Computed values

Task: estimate the PBEsol result for a substitutional phosphorus impurity at the tellurium site (P_Te) (site 2 of 4) in ordered CdS0.2Te0.8 [#8] (substituted fraction x = 1/12).
Answer: substitution energy 1.3 eV

Q: What does HSE06 give for a neutral calcium-on-barium antisite (Ca_Ba) in Ba2CaRuO6 [#87] (30-atom supercell) (remark: not the ground state)?
A: The N(E) within ~0.4 eV of EF is 0.029 states/eV per atom, the spin polarization near the Fermi level is 96.25 %, the total spin magnetic moment of the cell is 6 μ_B and the maximum local spin moment is 1.206 μ_B.

Q: What does rev-vdW-DF2 give for the PdSn(110) surface [#62] (9.9 Å thick) (remark: doubtful: it includes the strain energy of another functional's geometry)?
A: The E_surf is 1.3 J m-2.

Task: estimate the PBEsol result for Cd substituting for Zn (site 3 of 3) in Ca2Zn4AlGe3 [P-4m2] (1 in 16).
Answer: N(E) within ~0.4 eV of EF 0.203 states/eV per atom

Task: estimate the PBEsol result for Au4In2SnSb [#139] (remark: without LO-TO splitting).
Answer: highest-frequency Γ mode without LO–TO splitting 140 cm⁻¹

Q: What does PBEsol give for BeP2 [C2/c]?
A: The ΔEf is -0.3 eV per atom.

Q: What does N12 give for hexagonal Sb2Te?
A: The N(E) within ~0.4 eV of EF is 0.152 states/eV per atom.

Task: estimate the PET-MAD-S 1.6 (machine-learned potential) result for Hf5TaRu6 [#71] (remark: without LO-TO splitting).
Answer: highest-frequency Γ mode without LO–TO splitting 207 cm⁻¹

Q: What does BEEF-vdW give for neutral hydrogen at an interstitial site (H_i) in Ta4CoP [#124] (24-atom supercell)?
A: The N(E) within ~0.4 eV of EF is 0.700 states/eV per atom.

Q: What does r2SCAN give for BaAgO2 [Cmmm]?
A: The volume is 17 Å^3/atom.

Q: What does v2-sregTM give for Sb substituting for Se in MgZn2SSe2 [I-4m2] (1 in 10) (remark: doubtful: the moment doesn't fit the electron count, so bands are partly filled on this k-mesh)?
A: The total spin magnetic moment of the cell is 1.105 μ_B and the maximum local spin moment is 0.279 μ_B.

Q: What does PET-OMat-S (machine-learned potential) give for Cs2La2SSe3 [P3m1]?
A: The ΔEf is -1.8 eV per atom.

Task: estimate the r2SCAN result for the (001) surface of ZrMoGe [Pnma] (8.3 Å film).
Answer: N(E) within ~0.2 eV of EF 0.671 states/eV per atom

Task: estimate the r2SCAN result for a neutral Cu vacancy in Ni5Cu4 [I4/mmm] (27-atom cell).
Answer: N(E) within ~0.4 eV of EF 0.969 states/eV per atom, spin polarization near the Fermi level -62.94 %, total spin magnetic moment of the cell 8.778 μ_B and maximum local spin moment 0.689 μ_B

Task: estimate the PBEsol result for cubic KTaO3.
Answer: median energy of optical transitions 5.980 eV

Task: estimate the r²SCAN+D3(BJ) result for BiSb3S2Se2Te2 [#6].
Answer: harmonic mean of the directional hole effective masses 0.192 m₀